HISS gives Hg_Ge in Ge (total magnetic moment 2 μB for q = 0 and 1 μB for q = -1) (remark: the spin is unsure; such values missed their lab check) a relaxation energy (charge 0, from the geometry of charge -1) of 0.06 eV, a Huang Rhys factor (charge 0, from the geometry of charge -1) of 6.9, an effective phonon energy (charge 0, along the 0/-1 configuration coordinate) of 9 meV, a relaxation energy (charge -1, from the geometry of charge 0) of 0.08 eV, a Huang Rhys factor (charge -1, from the geometry of charge 0) of 5.7 and an effective phonon energy (charge -1, along the 0/-1 configuration coordinate) of 14 meV. DD-r2SCAN predicts that Rh_i in alpha-Al2O3 (total magnetic moment 1 μB for q = 0 and 0 μB for q = -1) (remark: such values missed their lab check) has a relaxation energy (charge 0, from the geometry of charge -1) of 2.21 eV and a relaxation energy (charge -1, from the geometry of charge 0) of 1.97 eV. DFT-r2SCAN predicts that the F_C–V_Si complex in 4H-SiC (space group P63mc) (on the hexagonal site of Si and the quasi-cubic site of C, magnetic moment 1 μB at charge -2 and 0 μB at charge -3, metastable configuration at charge -3) (remark: such values missed their lab check) has a relaxation energy (charge -2, from the geometry of charge -3) of 0.32 eV, a Huang Rhys factor (charge -2, from the geometry of charge -3) of 5.0, an effective phonon energy (charge -2, along the -2/-3 configuration coordinate) of 54 meV, a relaxation energy (charge -3, from the geometry of charge -2) of 0.38 eV, a Huang Rhys factor (charge -3, from the geometry of charge -2) of 5.7 and an effective phonon energy (charge -3, along the -2/-3 configuration coordinate) of 59 meV. DFT-r2SCAN predicts that O_i in beta-Si3N4 (space group P63/m) (total magnetic moment 1 μB for q = -1 and 0 μB for q = -2) (remark: one charge is never the lowest (negative U); such values missed their lab check) has a relaxation energy (charge -2, from the geometry of charge -1) of 2.03 eV. DFT-r2SCAN predicts that Cu on Si's site in diamond cubic Si (space group Fd-3m) (net spin 1 μB at charge 0 and 0 μB at charge -1) (remark: the spin is unsure; such values missed their lab check) has a relaxation energy (charge 0, from the geometry of charge -1) of 0.05 eV, a Huang Rhys factor (charge 0, from the geometry of charge -1) of 3.2, an effective phonon energy (charge 0, along the 0/-1 configuration coordinate) of 16 meV, a relaxation energy (charge -1, from the geometry of charge 0) of 0.09 eV, a Huang Rhys factor (charge -1, from the geometry of charge 0) of 4.7 and an effective phonon energy (charge -1, along the 0/-1 configuration coordinate) of 18 meV. DD-r2SCAN gives Fe_i in α-quartz SiO2 (spin magnetic moments of 3 and 4 μB in charge states +1 and 0, respectively, metastable in charge state 0) (remark: from an extrapolated curve; such values missed their lab check) a relaxation energy (charge 0, from the geometry of charge +1) of 1.44 eV and a Huang Rhys factor (charge 0, from the geometry of charge +1) of 40. DFT-r2SCAN gives C_O in β-Ga2O3 (space group C2/m) (3-fold Ga-coordinated O site, mean distance 1.91 Å, total magnetic moment 1 μB for q = +3 and 0 μB for q = +2, metastable configuration for q = +2) (remark: it has rearranged away from the named sites; one charge is never the lowest (negative U); a lower electronic state was found; such values missed their lab check) a relaxation energy (charge +3, from the geometry of charge +2) of 1.45 eV, a Huang Rhys factor (charge +3, from the geometry of charge +2) of 54, an effective phonon energy (charge +3, along the +3/+2 configuration coordinate) of 23 meV, a relaxation energy (charge +2, from the geometry of charge +3) of 1.49 eV, a Huang Rhys factor (charge +2, from the geometry of charge +3) of 39 and an effective phonon energy (charge +2, along the +3/+2 configuration coordinate) of 34 meV. DD-r2SCAN predicts that O_i in baddeleyite-type HfO2 (total magnetic moment 0 μB for q = 0 and 1 μB for q = -1) (remark: a lower electronic state was found; one charge is never the lowest (negative U); from an extrapolated curve; such values missed their lab check) has a relaxation energy (charge -1, from the geometry of charge 0) of 3.98 eV. HISS predicts that a vacancy of O next to interstitial H in wurtzite ZnO (space group P63mc) (net spin 1 μB at charge +2 and 0 μB at charge +1, in a metastable form at charge +1) (remark: one charge is never the lowest (negative U); the pair isn't bound at some charges; such values missed their lab check) has a relaxation energy (charge +2, from the geometry of charge +1) of 1.27 eV, a Huang Rhys factor (charge +2, from the geometry of charge +1) of 74, an effective phonon energy (charge +2, along the +2/+1 configuration coordinate) of 15 meV, a relaxation energy (charge +1, from the geometry of charge +2) of 1.24 eV, a Huang Rhys factor (charge +1, from the geometry of charge +2) of 59 and an effective phonon energy (charge +1, along the +2/+1 configuration coordinate) of 19 meV. DFT-HSE06 predicts that Os_C in diamond (C) (total magnetic moment 1 μB for q = +1 and 0 μB for q = 0) (remark: such values missed their lab check) has a relaxation energy (charge +1, from the geometry of charge 0) of 0.05 eV, a Huang Rhys factor (charge +1, from the geometry of charge 0) of 0.50, an effective phonon energy (charge +1, along the +1/0 configuration coordinate) of 92 meV, a relaxation energy (charge 0, from the geometry of charge +1) of 0.05 eV, a Huang Rhys factor (charge 0, from the geometry of charge +1) of 0.52 and an effective phonon energy (charge 0, along the +1/0 configuration coordinate) of 98 meV. HISS predicts that Se_O in InGaZnO4 (space group P2/m) (ordered cation arrangement, O site bonded to 2 Ga and 2 Zn at 2.03 Å on average, net magnetization 0 μB (q = +2), 1 μB (q = +1)) (remark: one charge is never the lowest (negative U); from an extrapolated curve; such values missed their lab check) has a relaxation energy (charge +1, from the geometry of charge +2) of 2.95 eV. DFT-r2SCAN gives Ge on N's site in wurtzite GaN (space group P63mc) (net spin 3 μB at charge +2 and 2 μB at charge +1, in a metastable form at charge +1) (remark: such values missed their lab check) a relaxation energy (charge +2, from the geometry of charge +1) of 0.45 eV, a Huang Rhys factor (charge +2, from the geometry of charge +1) of 12, an effective phonon energy (charge +2, along the +2/+1 configuration coordinate) of 30 meV, a relaxation energy (charge +1, from the geometry of charge +2) of 0.49 eV, a Huang Rhys factor (charge +1, from the geometry of charge +2) of 11 and an effective phonon energy (charge +1, along the +2/+1 configuration coordinate) of 36 meV.